## F6 Fr1 Re1 (R-3m)
r2SCAN meta-GGA results
effective density of states in the valence band at room temperature: 1.7e+21 cm⁻³
spacing between the uppermost valence band and the next one of like spin: 0.00 eV

## Nb3 Ni1 O24 P6 (P1)
r²SCAN+U results
effective density of states in the valence band at room temperature: 3.8e+20 cm⁻³
spacing between the uppermost valence band and the next one of like spin: 0.23 eV
energy distance to the opposite-spin VBM: 0.29 eV

## Co1 O6 Pu1 Sr1 (P-31c)
r²SCAN+U results
effective density of states in the valence band at room temperature: 1.6e+20 cm⁻³
spacing between the uppermost valence band and the next one of like spin: 0.00 eV
energy distance to the opposite-spin VBM: 0.02 eV

## SrNiNpS3 (Cmcm)
r2SCAN meta-GGA results
effective density of states in the valence band at room temperature: 7.9e+19 cm⁻³
spacing between the uppermost valence band and the next one of like spin: 0.00 eV
energy distance to the opposite-spin VBM: 0.25 eV

## La2 Li1 Mo1 O6 (P2₁/c)
r²SCAN+U results
effective density of states in the valence band at room temperature: 4.6e+20 cm⁻³
spacing between the uppermost valence band and the next one of like spin: 0.00 eV
energy distance to the opposite-spin VBM: 1.76 eV

## Sr8V6O19 (C2)
r²SCAN+U results
effective density of states in the valence band at room temperature: 6.4e+19 cm⁻³
spacing between the uppermost valence band and the next one of like spin: 0.26 eV
energy distance to the opposite-spin VBM: 0.29 eV

## Mn1 Rh5 Se8 (F-43m)
r2SCAN meta-GGA results
effective density of states in the valence band at room temperature: 1.1e+20 cm⁻³
spacing between the uppermost valence band and the next one of like spin: 0.00 eV
energy distance to the opposite-spin VBM: 0.03 eV

## O12 P3 Sn1 Ti1 Zn1 (R3c)
r²SCAN+U results
effective density of states in the valence band at room temperature: 9e+20 cm⁻³
spacing between the uppermost valence band and the next one of like spin: 0.00 eV
energy distance to the opposite-spin VBM: 2.73 eV

## V4OF11 (P1)
r²SCAN+U results
effective density of states in the valence band at room temperature: 4.2e+20 cm⁻³
spacing between the uppermost valence band and the next one of like spin: 0.13 eV

## B4 Np1 O12 Sc3 (C2)
r2SCAN meta-GGA results
effective density of states in the valence band at room temperature: 2.1e+21 cm⁻³
spacing between the uppermost valence band and the next one of like spin: 0.01 eV
energy distance to the opposite-spin VBM: 2.51 eV

## F5 Fr2 Mo1 O1 (I4mm)
r²SCAN+U results
effective density of states in the valence band at room temperature: 2e+21 cm⁻³
spacing between the uppermost valence band and the next one of like spin: 2.39 eV
energy distance to the opposite-spin VBM: 2.48 eV

## PtAuF6 (C2/c)
r2SCAN meta-GGA results
effective density of states in the valence band at room temperature: 2.2e+20 cm⁻³
spacing between the uppermost valence band and the next one of like spin: 0.16 eV
energy distance to the opposite-spin VBM: 0.22 eV

## Ca1 Mn2 O8 P2 (C2/c)
r²SCAN+U results
effective density of states in the valence band at room temperature: 9e+20 cm⁻³
spacing between the uppermost valence band and the next one of like spin: 0.00 eV
energy distance to the opposite-spin VBM: 0.14 eV

## FrK2PtO2 (Pnnm)
r2SCAN meta-GGA results
effective density of states in the valence band at room temperature: 1.1e+21 cm⁻³
spacing between the uppermost valence band and the next one of like spin: 0.00 eV
energy distance to the opposite-spin VBM: 0.26 eV

## vanadium dioxide (I4/m)
r²SCAN+U results
effective density of states in the valence band at room temperature: 6.3e+19 cm⁻³
spacing between the uppermost valence band and the next one of like spin: 0.20 eV
energy distance to the opposite-spin VBM: 1.55 eV

## Ca3 Co1 O6 (C2)
r²SCAN+U results
effective density of states in the valence band at room temperature: 4e+20 cm⁻³
spacing between the uppermost valence band and the next one of like spin: 0.01 eV
energy distance to the opposite-spin VBM: 0.12 eV

## Ir1 Nd3 O7 (P2₁/c)
r2SCAN meta-GGA results
effective density of states in the valence band at room temperature: 5.3e+20 cm⁻³
spacing between the uppermost valence band and the next one of like spin: 0.00 eV
energy distance to the opposite-spin VBM: 0.00 eV

## C6H12CuN2O8 (Fdd2)
r²SCAN+rVV10 results
effective density of states in the valence band at room temperature: 1.9e+20 cm⁻³
spacing between the uppermost valence band and the next one of like spin: 0.05 eV
energy distance to the opposite-spin VBM: 0.22 eV

## barium gadolinium tantalate (Fm-3m)
r2SCAN meta-GGA results
effective density of states in the valence band at room temperature: 1.2e+20 cm⁻³
spacing between the uppermost valence band and the next one of like spin: 0.00 eV
energy distance to the opposite-spin VBM: 0.15 eV

## F6 Pd1 Pt1 (R-3)
r2SCAN meta-GGA results
effective density of states in the valence band at room temperature: 2.2e+20 cm⁻³
spacing between the uppermost valence band and the next one of like spin: 0.00 eV
energy distance to the opposite-spin VBM: 0.22 eV

## TiCrRuAl (F-43m)
r2SCAN meta-GGA results
effective density of states in the valence band at room temperature: 9.8e+18 cm⁻³
spacing between the uppermost valence band and the next one of like spin: 0.00 eV
energy distance to the opposite-spin VBM: 0.64 eV

## Ba5 Cl1 Co5 O13 (C2/m)
r²SCAN+U results
effective density of states in the valence band at room temperature: 3.4e+20 cm⁻³
spacing between the uppermost valence band and the next one of like spin: 0.00 eV
energy distance to the opposite-spin VBM: 0.18 eV

## Am1 Cl4 Cs2 O2 (C2/m)
r²SCAN+rVV10 results
effective density of states in the valence band at room temperature: 6.2e+19 cm⁻³
spacing between the uppermost valence band and the next one of like spin: 0.04 eV
energy distance to the opposite-spin VBM: 0.30 eV

## C₁₆H₁₂CuN₈ (C2/c)
r²SCAN+rVV10 results
effective density of states in the valence band at room temperature: 4.1e+20 cm⁻³
spacing between the uppermost valence band and the next one of like spin: 0.00 eV
energy distance to the opposite-spin VBM: 0.13 eV